{"formula": "amorphous InGaZnO4", "case": "In atom (neighbours O at 2.09, 2.14 and 2.17 Å; H at 2.25 Å; nearest metal Zn at 2.79 Å; 1.63 Å from the defect) with the most spin in its sphere at an O vacancy holding one H (charge 0; as H on metal; the missing O was bonded to 1 In and 3 Zn; nearest metals In at 1.6 Å, Zn at 2.2 Å, Zn at 2.3 Å, Zn at 3.0 Å and In at 3.2 Å)", "xc": "LAK on r2SCAN geometries", "remark": "not checked against measurements; a learned potential made the glass; it may ionize in a larger cell; the isotropic part lacks core polarization; this form is never the stable one in HSE06", "isotropic hyperfine parameter a for In-115 [MHz]": 4251, "principal ¹¹⁵In hyperfine coupling constant of least magnitude [MHz]": 4173, "¹¹⁵In HFCC (intermediate-magnitude principal component) [MHz]": 4178, "¹¹⁵In HFCC (largest-magnitude principal component) [MHz]": 4401}